Computed values

YPO4·2H2O (space group C2/c)
functional: r2SCAN+rVV10
mean Bader effective charge Q$_B$ of Y: 2.35 e
mean Bader effective charge Q$_B$ of H: 0.65 e
mean Bader effective charge Q$_B$ of P: 3.88 e
mean Bader effective charge Q$_B$ of O: -1.47 e

β-magnesium diphosphate (space group No. 12)
functional: r2SCAN meta-GGA
mean Bader effective charge Q$_B$ of Mg: 1.79 e
mean Bader effective charge Q$_B$ of P: 3.92 e
mean Bader effective charge Q$_B$ of O: -1.63 e

CrIS (space group No. 59)
functional: r2SCAN+rVV10
mean Bader effective charge Q$_B$ of Cr: 1.35 e
mean Bader effective charge Q$_B$ of S: -0.94 e
mean Bader effective charge Q$_B$ of I: -0.42 e

Cs$_2$O$_{12}$TeW$_3$ (space group No. 173)
functional: r2SCAN meta-GGA
mean Bader effective charge Q$_B$ of Cs: 0.92 e
mean Bader effective charge Q$_B$ of W: 3.13 e
mean Bader effective charge Q$_B$ of Te: 2.40 e
mean Bader effective charge Q$_B$ of O: -1.14 e